First-principles data

Calculations on Fe4RhAu (F-43m, no. 216) with DFT-r2SCAN yield an E_f of 0.03 eV atom⁻¹.